First-principles data

## RuH(PF3)4 on the Al/Ru-terminated (110) surface of RuAl
RPBE//rev-vdW-DF2 results
remark: the same calculation in rev-vdW-DF2 missed its lab check
formation energy (against Ru(s), HF(g), PH3(g) and H2(g)): -6.07 eV

## initially bare Mo(110), then modified (added Br: 7.2 per nm²), recoil ejection of Br from the surface, kick along the outward normal to the Br atom, which has 3 Br-Mo bonds to the surface and is outermost, 0.84 nm² cell at 0 K, one trajectory after a recoil of 3.983 eV
r2SCAN molecular dynamics results
remark: the fragment may still share charge with the slab where its flight was stopped
greatest force pulling the Br back: 1.70 eV/Å
rise of the Br at the greatest force: 0.60 Å
angle of its flight from the normal (as the Br comes clear): 12 degrees
kinetic energy of its lateral motion (as the Br comes clear): 0.03 eV
kinetic energy of the slab (as the Br comes clear): 0.27 eV
largest displacement in the slab (as the Br comes clear): 0.31 Å

## corundum (Al2O3), point defect Hg_{Al}, charge +1, spin 1, about C3 symmetry, nucleus: O with 4 Al at 1.84 to 2.01 Å, 4.2 Å from the atom with the most spin, mean of 3 alike
PBEsol on HSE06 geometries results
isotropic ¹⁷O hyperfine coupling a: -2.97 MHz
axial ¹⁷O hyperfine coupling b (A∥ = a + 2b): -2.45 MHz
quadrupole coupling eQVzz/h of ¹⁷O: 1.98 MHz
net spin on the atom (in its Voronoi cell): 0.029 electrons

## H interstitial in amorphous In-Zn-O (In:Zn = 1:5), averaged across sites
HSE06 (relaxed in HSE06) + transition-state theory with r2SCAN prefactors results
remark: a learned potential made the glass; not checked against measurements; only 8 of 24 sites gave a value; a larger cell would probably lower r2SCAN's barrier at most sites
log10 of the lowest-barrier hop's rate per second (charge -1, from H on metal to a hydroxyl, at 100 °C): -0.4

## dangling bond of Ge3≡Ge• type near the Ge(111)/GeO2 interface, 0.9 Å into the Ge from interface 2, total charge 0, reaction: Ge• + H2 → Ge-H + H
HSE06 + transition-state theory with a kT/h prefactor results
remark: one path at one site in one model; the released atom ends up bonded, not free; not checked against measurements
log10 of the zero-point-corrected forward rate per second (at 125 °C): -3.2
log10 of the zero-point-corrected forward rate per second (at 400 °C): 3.6
log10 of the zero-point-corrected reverse rate per second (at 125 °C): 5.4
log10 of the zero-point-corrected reverse rate per second (at 400 °C): 8.7

## amorphous Si3N4 with NH2 and NH surface densities of 4.3 and 4.3 nm⁻², respectively, C atom (in C6H18HfN3; bonded to 3 H and N; one of 6 alike) of the adsorbed product of the step N-H* + Hf(NMe2)4 → N-Hf(NMe2)3* + HNMe2, θ = 0.86 nm⁻²
HSE06 ΔSCF on r2SCAN+rVV10 geometries results
remark: not checked against measurements; one small patch, and a learned potential made the glass; the surface is metastable, as it has a lower form; the product may have lower forms
core-level C 1s binding-energy shift (relative to C bonded to 3 H and N in gaseous Hf(NMe2)4, a mean over 8 such atoms): -1.01 eV

## CuAu-ordered Ga0.5Al0.5As, Ga-site vanadium, alloy with an ordered atomic arrangement
DD-RSH-CAM results
remark: this method missed its lab check
highest stable charge: 0.00 e
lowest stable charge: -1 e

## ordered In0.25Al0.75P [No. 215], point defect Y_{Al}, ordered structure, atoms exchanged with the bulk elements
rev-vdW-DF2 with HSE06 band edges results
remark: not checked against measurements
formation energy with Fermi level in mid gap: -0.03 eV
most stable charge with Fermi level in mid gap: 0.00 e

## the reaction Co(cyclo[C(CHCH3)CHCHCHCH])* → Co* + cyclo[C(CHCH3)CHCHCHCH]* on Co/Si-terminated CoSi2(110)
optB88-vdW//rev-vdW-DF2 results
remark: the same calculation in rev-vdW-DF2 missed its lab check; the surface itself rearranges
activation barrier from the adsorbed reactant: 0.66 eV

## polar orthorhombic (Pca21) ZrO2 with In on 6.25% of the cation sites and compensating vacancies on 1.56% of the O sites, (111) film, 0% biaxial strain, Zr30In2O63 SQS cell, homogeneous polarization switching via the tetragonal phase
r2SCAN+rVV10 results
remark: not checked against measurements
switching barrier: 29.7 meV per formula unit
energy of the reversed state relative to the start, with the dopants left in place: 0.6 meV per formula unit
spontaneous polarization (half the charge switched along c): 49.6 μC/cm²
spontaneous polarization (normal to the film): 28.9 μC/cm²

## lone Zn ad-atom on Fe(100)
RPBE results
energy change on exchange with a surface atom: 0.139 eV

## a-InGaZnO (In:Ga:Zn = 3:2:1), O atom (bonded to 3 In and 1 Zn; 3.55 Å from the defect) at an O vacancy (charge 0; the missing O was bonded to 3 In; nearest metals In at 1.7 Å, In at 2.0 Å, In at 2.3 Å, Ga at 3.0 Å and Ga at 3.5 Å)
r2SCAN meta-GGA results
remark: not checked against measurements; a learned potential made the glass; with the core hole its sign may differ
initial-state O 1s binding-energy shift (relative to its element's mean in the defect-free film): 0.35 eV
initial-state O 1s binding-energy shift (relative to the same atom without the defect): -0.23 eV

## short-circuited metal-insulator-metal stack (metal: Pt(111), insulator: wurtzite Al0.86B0.14N(0001)), 8 cation layers thick, ordered alloy with zigzag minority-cation chains, fcc Pt strained to match the film, abrupt interfaces, single domain, layers numbered from the interface the polarization points away from
r2SCAN+rVV10 results
remark: not checked against measurements; an electrode reconstructed
mean cation Bader charge in cation plane 7: 2.36 e
mean cation Bader charge in cation plane 8: 2.33 e

## SnO2 (amorphous), one H2 molecule, most stable site in a single supercell, center 2.7 Å from the nearest unperturbed host atom, shortest guest–host distance d(H–O) = 2.45 Å
r2SCAN on r2SCAN+rVV10 geometries results
remark: not checked against measurements; a learned potential made the glass; for the intact gas, which may also react with the glass
solution energy (from the free gas, negative if bound): -0.02 eV

## otherwise clean InAs(110) surface, reaction C2H5* + H* → C2H6(g) (recombinative desorption) at two top atoms that face each other across a trough (In-C2H5 and As-H), lateral cell area of 1.57 nm²
r2SCAN+rVV10 results
Bader charge of the reacting In atom at the transition state: 0.86 e
Bader charge of the reacting As atom at the transition state: -0.64 e
Bader charge of the reacting H atom at the transition state: 0.08 e
Bader charge of the reacting C atom at the transition state: -0.37 e

## gaseous RhHBrCl3
PW6B95-D3(BJ)//ωB97X-D3(BJ) results
remark: the singlet is spin-contaminated, so the true gap may be twice this; a species has a lower, rearranged form
energy of the singlet relative to the triplet: 4.9 kJ/mol

## aqueous cleavage of the B-O bond of B(OH)F-OSi(OH)3 (a cluster model of borosilicate glass) by OH⁻ with N(CH3)4⁺, extra explicit H2O: 3, etchant: 1 mol/L, preassociated, mechanism: associative
ωB97M-V/C-PCM//B3LYP-D4 results
remark: this method missed its lab check
Gibbs energy of the reactant complex relative to the separated reactants (25 °C): -42.6 kJ/mol
Gibbs energy of the first transition state relative to the separated reactants (B-O forms and H transfer, 25 °C): -15.3 kJ/mol
Gibbs energy of the intermediate relative to the separated reactants (adduct, 25 °C): -86.2 kJ/mol
Gibbs energy of the second transition state relative to the separated reactants (B-O breaks, 25 °C): -23.5 kJ/mol
Gibbs energy of the product complex relative to the separated reactants (25 °C): -41.6 kJ/mol

## cubic In2O3, point defect Ir_{In}, charge +1, spin 1/2, on the In site with 6 O at a mean 2.18 Å, about Ci symmetry
r2SCAN on HSE06 geometries results
net spin on all the In atoms: 0.02 electrons
net spin on all the Ir atoms: 0.69 electrons
net spin on all the O atoms: 0.29 electrons

## a free-standing (101) film of 8 cation layers cut from polar orthorhombic (Pca21) Hf0.5Zr0.5O2, polar axis c, Hf and Zr in alternate planes, with 1 × (O²⁻ added on the positive face and O²⁻ taken off on the negative face) per 37 Å² cell
r2SCAN on r2SCAN+rVV10 geometries results
remark: not checked against measurements; includes the effect of the field from its faces' net charge; the bare film is only metastable; it may have no barrier to the lower form; only metastable
energy change from the bare film (per pair of charges put on the faces, negative if favorable): 0.607 eV

## lone Fe ad-atom on Ru(0001)
transition-state theory on r2SCAN+rVV10 results
remark: this method missed its lab check on barriers
rate per path of hopping in the easiest direction (25 °C): 1.8e+08 s⁻¹
rate per path of hopping in the easiest direction (100 °C): 1.3e+09 s⁻¹
rate per path of hopping in the easiest direction (250 °C): 1.1e+10 s⁻¹
rate per path of hopping in the easiest direction (400 °C): 3.9e+10 s⁻¹

## reaction Ir(acac)(CO)2* + O* → Ir(CO)2* + CH3C(O)2CHC(CH3)O* on Ir(111) precovered with 7.4 O per nm², 1.61 nm² cell, acac: acetylacetonate
harmonic transition-state theory on r2SCAN+rVV10//rev-vdW-DF2 results
remark: the same calculation in rev-vdW-DF2 missed its lab check on clean surfaces' barriers; the barrier may be far too high, as the path may not begin at the reactant's lowest pose; the barrier may be too low, as DFT didn't follow the whole path; DFT didn't follow the whole path; may be too fast, as any rise to the separated fragments isn't counted
log10 of the forward rate constant in s⁻¹ (200 °C, per site at unit coverages): -17.2
log10 of the forward rate constant in s⁻¹ (300 °C, per site at unit coverages): -12.1
log10 of the forward rate constant in s⁻¹ (400 °C, per site at unit coverages): -8.4

## gaseous 4-MeC6H4NH2, name: 4-methylaniline
binary-encounter-Bethe (BEB) theory on G0W0 levels//ωB97X-D3(BJ) results
remark: not checked against measurements
total electron-impact ionization cross section at 8 eV: 0.0553 Å²
total electron-impact ionization cross section at 10 eV: 0.673 Å²
total electron-impact ionization cross section at 12 eV: 1.57 Å²
total electron-impact ionization cross section at 15 eV: 3.63 Å²
total electron-impact ionization cross section at 20 eV: 7.87 Å²
total electron-impact ionization cross section at 30 eV: 14.1 Å²

## wurtzite AlN, C_{N}-Ca_{Al}, charge -1, spin 1/2, about C3v symmetry, nucleus: Al with 4 N at 1.90 to 1.93 Å, 2.67 Å from the atom with the most spin
HSE06 hybrid DFT results
remark: the isotropic part lacks core polarization
isotropic ²⁷Al hyperfine coupling a: -12.5 MHz
axial ²⁷Al hyperfine coupling b (A∥ = a + 2b): 1.05 MHz

## aqueous cleavage of the Si-Ge bond of SiH2-Ge on an edge of a ten-atom cage cut from silicon and capped with H, as on a (100) face, with Si elsewhere (a cluster model of SiGe) by OH⁻, 3 extra explicit H2O, [etchant] = 1 M, direct route, no adduct
ωB97M-V/SMD//B3LYP-D4 results
remark: this method missed its lab check; ωB97M-V's barriers for Ge and SiGe are far above those from measured etch rates
Gibbs energy barrier at 25 °C (largest rise from the reactants or any minimum reached first): 52.2 kJ/mol
log10 of the Eyring rate per bond in s⁻¹ (25 °C, 1 mol/L of etchant): 3.6
log10 of the second-order Eyring rate constant per bond in L mol⁻¹ s⁻¹ (25 °C, dilute limit): 3.6